compound	symmetry	case	functional	result
La₄Te₇	#111	-	r²SCAN+rVV10	unscreened plasma frequency 3.52 eV; Fermi-surface rms average of v_F 10.6 ×10⁵ m/s; electrical resistivity times electron MFP 44.7 ×10⁻¹⁶ Ω m²; ω_p,min 0.69 eV; ω_p,max 4.28 eV; product of bulk resistivity and mean free path (ρ_0λ) along the optimal axis 30.6 ×10⁻¹⁶ Ω m²
Sr₃Sn₂S₇	#55	-	r2SCAN	pressure derivative of the band gap 23.0 meV/GPa; calculated slope of E_g versus the natural logarithm of volume -1.06 eV; calculated direct band gap deformation potential ∂E_g,dir/∂ln V -1.72 eV; modulus of hydrostatic compression 46.0 GPa
HgCdS2	R-3m	-	r²SCAN+rVV10	effective mass of electrons in the (001) plane 0.32 m₀; conduction-band effective mass along c 0.14 m₀
LiCu₃TiSe₄	#215	-	r2SCAN	mean Bader atomic volume of lithium 3.9 Å3; mean Bader atomic volume of copper 15.4 Å3; mean Bader atomic volume of titanium 10.1 Å3; mean Bader atomic volume of selenium 31.5 Å3
Y₂Au₄Zn	#12	-	r2SCAN	electric field gradient (EFG) V_zz at yttrium nuclei 5.53 ×10²¹ V/m²; asymmetry parameter η of the Y EFG tensor 0.09; electric field gradient (EFG) V_zz at zinc nuclei -8.07 ×10²¹ V/m²; asymmetry parameter η of the Zn EFG tensor 0.08; size of the Zn NMR quadrupolar coupling C_Q 23.8 MHz; highest pure quadrupole resonance frequency of zinc 7.13 MHz
Mn₂P₃O₁₀	#2	-	r²SCAN+U	atomic volume 15 Å3/atom
Ti2AgZn3	P4/mmm	-	r2SCAN	magnetic moment 0.0 μB per atom
Rb₆CaCl₈	#148	-	r²SCAN+rVV10	atomic volume 32 Å3/atom
Ba2As2O5	P21/c	-	HSE06	calculated smallest direct gap 4.12 eV; calculated E_g^SOC 4.12 eV
SrFeRhSi2	I-4m2	-	r2SCAN	largest on-site spin moment (sphere-integrated) 2.09 Bohr magnetons
Ra2GdAg5S6	C2/m	-	r2SCAN	Ag 4d orbital occupancy per atom 9.8; barycentre of the filled part of the Ag 4d band referenced to the valence band edge E_v -3.59 eV; Gd 5d orbital occupancy per atom 1.8; Gd 4f orbital occupancy per atom 7.1; barycentre of the filled part of the Gd 4f band referenced to the valence band edge E_v -4.96 eV; S 3p orbital occupancy per atom 5.1
HgNi2F6	P-31m	-	r²SCAN+U	formation energy per atom -2.1 eV/atom
TiNb₂Mo₃	#65	-	r2SCAN	NN Nb–Mo separation 2.75 Å; NN Ti–Mo separation 2.77 Å
C₁₀H₁₂O₈	#2	-	r²SCAN+rVV10 shifted to the HSE06 gap	n_∞ 1.61; ion-clamped dielectric constant 2.59; refractive index n (λ = 589 nm) 1.63; optical birefringence (λ → ∞) 0.133; birefringence (λ = 589 nm) 0.152; Abbe's number 35
TlSr₂YCu₂O₇	#25	-	HSE06	size of the largest magnetic moment inside any copper atomic sphere 0.67 Bohr magnetons
MgHfZnIn	#47	-	r2SCAN	shear modulus G 58.2 GPa; E 143 GPa; Poisson ratio (ν) 0.23; density 8.29 g/cc; modulus of hydrostatic compression 87.0 GPa; universal anisotropy index A^U 0.29
Sr₂PtGeN	#11	-	r2SCAN	N 2p orbital occupancy per atom 4.5; occupied N 2p band center relative to the Fermi level -3.06 eV
U₃NpOs₂	#8	189Os Mössbauer spectroscopy	r2SCAN	site-averaged isomer shift δ_IS referenced to a ¹⁸⁹Ir source -0.94 mm/s
BaLaIr	#164	-	r²SCAN+rVV10	volume-normalised absorption cross-section of a small spherical particle in water over 400–700 nm 16 μm²/μm³; volume-normalised absorption cross-section of a small spherical particle in water over 700–1350 nm 13 μm²/μm³
Hf₂ZrRh₄Si₄	#71	-	r2SCAN	L* value 76; color coordinate a* 0.00; b* coordinate in CIELAB colour space 0.00; C* (CIELAB color) 0.00
Cu3Fe2(SeO3)6	P21/c	-	r²SCAN+U	average partial charge on copper by Bader partitioning 1.28 e; average partial charge on iron by Bader partitioning 1.98 e; average partial charge on selenium by Bader partitioning 2.10 e; average partial charge on oxygen by Bader partitioning -1.13 e
BaMn3(CO3)4	R32	-	r²SCAN+U	magnetic moment 0.0 μB per atom
CdIn2GeN4	I-42m	-	r2SCAN	size of the N NMR quadrupolar coupling C_Q 1.17 MHz; highest pure quadrupole resonance frequency of nitrogen 1.12 MHz
La₂IrBr	#166	-	r²SCAN+rVV10	average imaginary part of the interband relative permittivity (800–2500 nm) 15